{"compound": "Mo3TaS8", "space_group": "P-6m2", "system": "-1.5% biaxial strain in the (0001) plane", "method": "GFN1-xTB (tight binding)", "remark": "doubtful: it relaxed to a cell whose proportions differ from the given one's by over 8%", "volume [Å³ per atom]": 17.2}
{"compound": "InSc3O6", "space_group": "R3", "method": "LDA", "calculated smallest direct gap [eV]": 3.679}
{"compound": "Ti3HfSi4", "space_group": "Pmmm", "system": "+1% biaxial strain in the (001) plane, other dimensions held", "method": "PBE", "calculated band gap [eV]": 0.00}
{"compound": "ZrSrCO", "space_group": "P3m1", "method": "PBEsol", "calculated band gap [eV]": 1.54}
{"compound": "TaHf2C3", "space_group": "Immm", "method": "PBEsol", "formation energy [eV per atom]": -0.95}
{"compound": "AlGa2As3", "space_group": "Imm2", "system": "+0.8% uniaxial strain along [010]", "method": "PBE", "remark": "doubtful", "mean electronic relative permittivity": 13.54, "long-wavelength refractive index (mean over directions)": 3.680}
{"compound": "Al2GaAs3", "space_group": "Imm2", "system": "-2.4% uniaxial strain along [100]", "method": "LDA", "electron effective mass [electron masses]": 0.32}
{"compound": "Al4Cu3Ni5", "space_group": "P3m1", "system": "at 15 GPa", "method": "r2SCAN", "calculated band gap [eV]": 0.00}
{"compound": "V2TiHfO8", "space_group": "Imm2", "system": "+0.8% biaxial strain in the (001) plane", "method": "PET-OMat-S (machine-learned potential)", "volume [Å³ per atom]": 11.1}
{"compound": "LiCuAl2", "space_group": "Fm-3m", "system": "on the lattice of LiPdAl2", "method": "WC", "density of states within about 0.2 eV of the Fermi level [states/eV per atom]": 0.234, "mean Fermi velocity [10⁵ m/s]": 8.986}
{"compound": "Nb2Ti3HfN6", "space_group": "P3m1", "method": "PBEsol", "density of states within about 0.4 eV of the Fermi level [states/eV per atom]": 0.417}
{"compound": "AlBNP", "space_group": "P3m1", "system": "-1% biaxial strain in the (0001) plane", "method": "GW (G0W0@PBE)", "calculated smallest direct gap [eV]": 2.281}